According to PET-OMat-S (machine-learned potential), a two-dimensional crystal of Ga₃TeSe₂ has a mixing enthalpy ΔH_mix with respect to GaTe and GaSe in the same 2D structure of 8.460 meV/atom.
According to PET-OMat-S (machine-learned potential), a sheet of Ga6TeSe5 has a mixing enthalpy ΔH_mix with respect to GaTe and GaSe in the same 2D structure of 5.989 meV/atom.